Simulation summary

| compound | symmetry | theory | result |
|---|---|---|---|
| monoclinic terbium copper sulfide (TbCuS₂) | P2₁/c | r²SCAN | mass density 6.38 g/cm3; ΔE vs. competing phases -19 meV atom⁻¹ |
| hexagonal La₃AgSiS₇ | P6₃ | HSE06 | computed electronic band gap 2.79 eV |